[r2SCAN meta-GGA] HfPd2Au4 (C2/m): Hf–Pd nearest-neighbor distance = 2.74 Å, Pd–Au nearest-neighbor distance = 2.78 Å, shortest Au–Au distance = 2.80 Å
[r2SCAN meta-GGA] AgGd2KS4 (Cmcm): V/N = 25 Å^3/atom
[HSE06 hybrid DFT] RbLaGeSe4 (P21): calculated VBM–CBM gap = 2.5 eV
[r2SCAN+U] O6PuRhSr2 (P21/c): local magnetic moment on Rh = -0.08 μ_B, local magnetic moment on Pu = 2.89 μ_B
[r2SCAN+rVV10] Br6CdIn2Pb (P4mm): hole effective mass in the ab plane = 1.5 mₑ, m*h,∥c = 0.54 mₑ
[r2SCAN meta-GGA] BiPd5Te (P4/mmm): average volume of palladium atoms by Bader partitioning = 17.9 Å3, average volume of bismuth atoms by Bader partitioning = 19.8 Å3, average volume of tellurium atoms by Bader partitioning = 19.9 Å3
[r2SCAN meta-GGA] CaO8PaV2 (I-4m2): V–O nearest-neighbor distance = 1.71 Å, Pa–O nearest-neighbor distance = 2.23 Å, Ca–O nearest-neighbor distance = 2.33 Å
[r2SCAN+rVV10] PSb2SeY4 (P2/m): normalized first moment of the occupied P 3p projected density of states about EF = -3.23 eV, 4p orbital population per Se atom (occupied states) = 4.7, normalized first moment of the occupied Se 4p projected density of states about EF = -4.85 eV
[r2SCAN+rVV10] Gd2MgSe4 (Fd-3m): ΔHf = -1.9 eV per atom
[r2SCAN meta-GGA] CoGe2RhY (I-4m2): Co–Ge nearest-neighbor distance = 2.39 Å, Rh–Ge nearest-neighbor distance = 2.39 Å, Y–Ge nearest-neighbor distance = 3.17 Å
[r2SCAN with spin–orbit coupling] AgCsSe2Zn (Cmme): spin-splitting energy ΔE (VB) = 0.00 meV, valence-band spin-splitting coefficient α = 0.00 eV Å, energy separation of the spin-split conduction bands = 0.00 meV, linear spin-splitting coefficient of the conduction band = 0.00 eV Å
[r2SCAN+rVV10] Ba3Bi3In (P63/m): hole effective mass in the ab plane = 1.2 mₑ, m*h,∥c = 0.24 mₑ
[r2SCAN+rVV10] NaNpS4Tl2 (P2/m): ΔHf = -1.1 eV per atom
[r2SCAN+rVV10] PSb2Y5 (Pnma): Y–P nearest-neighbor distance = 2.70 Å, Y–Sb nearest-neighbor distance = 3.10 Å
[r2SCAN meta-GGA] BiC2InNb4 (P-6m2): ε2^inter(0.5 eV) = 47, ε2^inter(0.75 eV) = 49, ε2^inter(1 eV) = 38, ε2^inter(1.25 eV) = 36, ε2^inter(1.5 eV) = 28, ε2^inter(2 eV) = 20
[r2SCAN meta-GGA] COZr2 (C2/c): mean Bader charge on zirconium atoms = 1.88 e, mean Bader charge on carbon atoms = -2.24 e, mean Bader charge on oxygen atoms = -1.51 e